| Formula | Symmetry | Theory | Mean atomic volume [Å^3/atom] |
|---|---|---|---|
| K4ZnSeS2 | P-1 | DFT-HSE06 | 29.6 |
| tungsten sulfoselenide (WSeS) | P-3m1, trigonal | r2SCAN+D4 | 19.8 |
| Au17Al12 | I-43m | DFT-PBEsol | 16.5 |
| Ba2 S6 Sc2 Sn1 | P-1, triclinic | DFT-r2SCAN | 25.8 |
| Cu1 F4 Ga1 | P21/c, monoclinic | r2SCAN+D4 | 12.9 |
| Cu1 Ge3 Ho2 | P3m1, trigonal | DFT-r2SCAN | 19.7 |
| TlCuO | R-3c | r2SCAN+U | 19.7 |
| Bi1 Sc2 Se1 | R-3m, rhombohedral | DFT-r2SCAN | 23.6 |
| Fe3 Y1 | R-3m, rhombohedral | DFT-r2SCAN | 15.8 |
| Mg2 O9 Ta2 V2 | P-3c1, trigonal | DFT-r2SCAN | 10.8 |
| As2 S3 Tm3 | Amm2, orthorhombic | r2SCAN+rVV10 | 20.0 |
| B1 Ge2 O6 Tl1 | I41/a, tetragonal | DFT-r2SCAN | 14.0 |
| Fe5 O8 Ti1 | R-3m, rhombohedral | DFT-r2SCAN | 10.6 |
| Zn3Sn | Fm-3m | DFT-r2SCAN | 18.3 |
| copper oxyselenite (Cu2O(SeO3)) | P213, cubic | r2SCAN+U | 12.8 |
| Pa3 Rh1 Sn3 Tc2 | P-62m, hexagonal | DFT-r2SCAN | 21.1 |